First-principles data

According to a model fitted to full electron-phonon transport (PBEsol, on bands fitted to HSE06's, with spin-orbit coupling), the zinc beryllium telluride ZnBeTe2 [I-42d, #122] (carriers: holes) has an optimised power factor S²σ for hole doping (directional mean, model calibrated on full matrix elements) of 16 μW/(cm K²).